Simulation summary

| compound | space group | system | method | lowest optical-branch frequency at the BZ center (negative for an imaginary mode) [1/cm] |
|---|---|---|---|---|
| HfTi$_{3}$Si$_{2}$C$_{6}$ | P3m1 | - | PET-OMat-S (machine-learned potential) | 44.72 |
| TiMnIrSn | F$\bar{4}$3m | - | DFT-PBEsol | 193.7 |
| ScAgCuSn | F$\bar{4}$3m | - | SevenNet-l3i5 (machine-learned potential) | 103.0 |
| hcp iron | P6$_{3}$/mmc | +0.75% shear strain between [0001] and [1-100] | DFT-r2SCAN | 244.3 |